Simulation summary

At the r2SCAN level, B9C2N9 (Pm) shows a total magnetic moment per atom of 0.00 μ_B/atom.